Calculated properties

Task: estimate the PBEsol on HSE06 geometries result for an interstitial zinc atom in alpha-Ge (at the measured lattice, charge +1, spin 1/2, about Td symmetry) (remark: probably depends on the cell's size).
Answer: total net spin on germanium atoms 0.81 electrons and total net spin on zinc atoms 0.19 electrons

Task: estimate the hybrid DFT (HSE06) result for magnesium replacing titanium in anatase TiO2 (net spin 1 μB at charge +1 and 0 μB at charge 0) (remark: the same atoms are lower as another defect; the host also self-traps holes; from an extrapolated curve; such barriers missed their lab check, and real ones can be far lower).
Answer: ΔEb for hole capture, q = 0 (classical, from potential energy curves along the configuration coordinate) 0.05 eV and Marcus barrier height for hole trapping at the defect with charge 0 0.06 eV

Q: What does hybrid DFT (HSE06) give for the titanium-silicon pair (Ti_{Hf}–Si_{Hf}) in tetragonal HfSiO4 [I41/amd] (charge -1, spin 1/2, about Cs symmetry, nucleus: Si with 4 O at 1.62 to 1.63 Å, 3.41 Å from the atom with the most spin)?
A: The spin density integrated over the atom's Voronoi cell is 0.002 electrons, the spin-up minus spin-down s occupation in the atom's PAW sphere is 0.001 electrons and the p contribution to the site's PAW-sphere spin magnetisation is 0.001 electrons.

Task: estimate the r2SCAN on r2SCAN+rVV10 geometries result for an O atom (bonded to O and Si of the surface) of reacted atomic O (turned into HO2 (with OH from the slab, on Si)) on α-quartz SiO2(10-10) with 7.6 vicinal silanols per nm² (coverage 0.76 per nm²) (remark: other products may be lower; less sure, as electrons probably drifted into a level that the hole pulls down).
Answer: Bader charge of O with the core hole (hole charge included) -0.42 e and screening electrons gained by the adsorbate with the core hole (Bader count, which overstates charge transfer) 0.60

Q: What does PBEsol ΔSCF on r2SCAN+rVV10 geometries give for a C atom (in C2H6S; bonded to 2 H, C and S) of reacted EtSH (bonded to the surface, from which H2S came loose) on zinc-blende ZnS(110) at 1 ML H2S (one per top Zn), a third of it split into SH and H (coverage 0.82 per nm²) (remark: not checked against measurements; the surface is metastable, as it has a lower form; other products may be lower)?
A: The C 1s XPS binding-energy shift relative to C bonded to 2 H, C and S in gas-phase C2H5SH is -1.22 eV.

Task: estimate the DFT (r2SCAN) result for the Zn-Cl complex formed by replacing two Cu atoms with one Zn and one Cl in cubic Cu [Fm-3m] (108-site supercell, 4.39 Å apart, on lattice sites 4.37 Å apart, sharing 2 host neighbours).
Answer: relaxation volume difference ΔΩ_rel (pair minus sum of isolated defects) -0.1 Å^3, maximum displacement d_max of the host atoms 0.09 Å, Zn Bader charge 0.28 e, shortest Zn-Cu interatomic distance 2.51 Å, Zn off-site displacement 0.01 Å and Cl Bader charge -0.61 e

Task: estimate the DFT (PBEsol) result for an ordered alloy with O on 1 of 8 N sites in AlN [P63mc] (wurtzite structure, neutral Al8N7O cell of symmetry Cm, in shear on (10-10) along [-12-10], other stresses relaxed) (remark: may be of another magnetic state; the cell distorts with no load, and only one orientation of that was followed).
Answer: τ_true at shear strain γ = 21% 14.9 GPa, τ_true at shear strain γ = 22.5% 15.0 GPa, τ_true at shear strain γ = 24.5% 14.8 GPa and τ_true at shear strain γ = 28% 13.6 GPa

Q: What does DFT (r2SCAN) give for interstitial Ti in Nb2N [P-31m] (remark: not checked against measurements)?
A: The solution energy of Ti relative to bulk Ti is 5.89 eV.

Task: estimate the hybrid DFT (HSE06) result for technetium replacing zirconium in m-ZrO2 (charge -3, spin 1, about C1 symmetry, nucleus: Tc with 4 O at 1.98 to 2.13 Å and 2 Zr at 2.71 to 2.75 Å, part of the defect and with the most spin) (remark: not checked against measurements; this charge is never the stable one; the ground state is unsure).
Answer: quadrupole coupling constant CQ of ⁹⁹Tc -27.2 MHz and EFG asymmetry parameter η 0.36

Q: What does DFT (r2SCAN) give for an O atom (bonded to 1 Ga and 3 Zn; 2.61 Å from the defect) at an O vacancy with one H 2.5 Å away (charge -1; as H on metal; the missing O was bonded to 1 Ga and 2 Zn; the metals nearest to the vacant site are Ga at 1.6 Å, Zn at 1.7 Å, Zn at 2.2 Å, Ga at 2.9 Å and Ga at 3.3 Å) in amorphous Ga-Zn oxide (Ga:Zn = 1:1) (remark: not checked against measurements; a learned potential made the glass; metals trap two of the electrons; without the cell's charged background, about 0.2 eV higher per unit of positive charge; with the core hole its sign may differ)?
A: The initial-state O 1s core-level shift (CLS) from the mean O binding energy in the defect-free film is -0.10 eV and the initial-state O 1s core-level binding energy shift relative to the same atom in the defect-free structure is -0.44 eV.

Task: estimate the hybrid DFT (HSE06) result for cobalt replacing gallium in tetragonal GaAlSb2 [P-4m2] (an ordered alloy).
Answer: Co–Sb nearest-neighbour bond length for charge 0 2.59 Å, magnitude of the Co displacement from its lattice site for defect charge 0 0.01 Å, Co–Sb nearest-neighbour bond length for charge -1 2.60 Å and magnitude of the Co displacement from its lattice site for defect charge -1 0.01 Å

Q: What does RPBE//rev-vdW-DF2 give for RuCl2(CO)3* dissociation to RuCl(CO)3* + Cl* on CO/Ru(0001) with 7.9 CO species/nm² (1.02 nm² cell) (remark: the reactant is unbound in this method, so this means little)?
A: The Ea from the adsorbed reactant is 0.24 eV.